First-principles data

hafnium zirconium vanadium selenide (HfZrVSe6) (R3, #146) | HSE06+D3(BJ) (remark: doubtful: the cells may be in different spin or electronic states, so their differences needn't come from the stated change) | maximum atom-resolved spin moment: 1.194 μ_B
LiMnPO4 (Cmcm) | BLYP (remark: not the ground state) | maximum atom-resolved spin moment: 4.500 μ_B; vs measured: LiMnPO4 (olivine, Pnma): ordered moment 5.2 μB (for Mn, neutron diffraction)